Calculations on the recoil ejection of SiBr from the surface of initially bare Si(100), with buckled dimers (p(2×2)), then modified (added Br: 3.4 per nm²) (kick along the outward normal to the group SiBr as a whole, which has 3 Si-Si bonds to the surface and whose Si lies 2.08 Å below the highest atom, 1.18 nm² cell at 0 K) with r²SCAN yield a mean length of its Si-Si bonds to the surface (before the kick) of 2.38 Å, a Si-Br bond length within the group (before the kick) of 2.23 Å and a total Bader charge of the group (before the kick) of -0.02 e.